Calculated properties

formula	case	theory	remark	result
amorphous Ga2O3 (a-Ga2O3)	O atom (bonded to 3 Ga; 2.48 Å from the defect) at an O vacancy holding two H (charge +2; as one H on metal and a hydroxyl; the missing O was bonded to 3 Ga; nearest metals Ga at 1.8 Å, Ga at 1.8 Å, Ga at 2.6 Å, Ga at 3.1 Å and Ga at 3.5 Å)	LAK on r2SCAN geometries	such values missed their lab check; a learned potential made the glass	C_Q(¹⁷O) 5.41 MHz
the gas-phase ion-pair formation e⁻ + tBuSH → (CH3)2CSH⁺ + CH3⁻ + e⁻	parent molecule: tert-butanethiol	ωB97M-V//ωB97X-D3(BJ)	not checked against measurements	reaction threshold energy from thermochemistry at 0 K 9.83 eV
amorphous In-Zn mixed oxide with a molar In-to-Zn ratio of 1:3	O atom (neighbours Zn at 1.98 Å (which has 4 O), Zn at 2.04 Å (4 O), Zn at 2.15 Å (5 O), In at 2.29 Å (5 O), Zn at 2.29 Å (5 O)), defect-free, melt-quenched sample 2, broadened by 1 eV, energy scale aligned to the experimental peak of ZnO	r2SCAN with half a core hole	not checked against measurements; a learned potential made the glass	O K-edge XAS peak cross-section (1st of 2 peaks) 1.14 Mb; oxygen K-edge photoabsorption cross section at peak 2 of 2 0.44 Mb
amorphous SiO2/amorphous InGaZnO4 heterostructure	O atom (bonded to 1 Si at 1.67 Å and 2 In at 2.09 to 2.24 Å; 2.7 Å from the defect's centre; 0.3 Å into the amorphous SiO2 from the interface) at an O vacancy with added 2 F (charge 0; 1.3 Å into the amorphous InGaZnO4 from the interface) in a stack	HSE06	one small model of the interface	net charge on O from ground-state IAO population analysis -0.86 e
wurtzite AlN co-doped with Ga (4.17% of cation sites) and Y (4.17% of cation sites)	cell and ions relaxed to zero stress, single Al44Ga2Y2N48 SQS cell	HSE06	-	basal-plane static dielectric constant at fixed strain 8.12; ε_zz (static, z ∥ c) at constant strain 9.65
electron-impact ion-pair formation from gas-phase SnF3Cl giving SnF2Cl⁺ and F⁻	-	r2SCAN-D4//ωB97X-D3(BJ)	not checked against measurements	reaction threshold energy from thermochemistry at 0 K 10.83 eV
CH3CH2CHC bound to the Si-terminated (210) face of TiSi (unit cell with b < c < a)	-	RPBE//rev-vdW-DF2	the same calculation in rev-vdW-DF2 missed its lab check	E_form using CH4 gas and H2 gas as references 4.58 eV
Si(001) 2×1 surface, H-terminated away from the reaction site, with one Ga atom immediately beneath the site	reaction SiHCl3(g) → SiHCl2* + Cl* (dissociative adsorption) at the two atoms of one dimer (bare Si and bare Si), 2.36 nm² surface cell	transition-state theory on r2SCAN+rVV10	this method missed its lab check on barriers	log₁₀ of the rate of crossing the barrier from the gas, per free site, in s⁻¹, at p = 1 Torr and T = 400 °C 0.0; log₁₀ of the rate of crossing the barrier from the gas, per free site, in s⁻¹, at p = 1 Torr and T = 600 °C 0.4; log₁₀ of the rate of crossing the barrier from the gas, per free site, in s⁻¹, at p = 1 Torr and T = 800 °C 0.7; log₁₀ of the rate of crossing the barrier from the gas, per free site, in s⁻¹, at p = 1 Torr and T = 1000 °C 0.9; log₁₀ of the first-order rate constant for reaction from the adsorbed state, in s⁻¹, at 400 °C 8.6; log₁₀ of the first-order rate constant for reaction from the adsorbed state, in s⁻¹, at 600 °C 9.4